Simulation summary

Calculations on TlCr2 in I4/mmm, No. 139 with PBEsol yield a cell volume per atom of 14.6 Å³ per atom.
With MS2, we obtain for SnGe4STe4 in R3m, No. 160 (+1.5% [11-20] uniaxial strain) an electron effective mass m* of 0.25 m_e.
With r2SCAN, we obtain for spinel ZnIn2O4 in Fd-3m a bulk elastic modulus of 157 GPa.
Calculations on Ge3Si5 in Amm2, No. 38 (+3% isotropic strain within the (001) plane) with PBEsol yield a lowest ω_opt(Γ) (< 0 if imaginary) of 76.64 1/cm.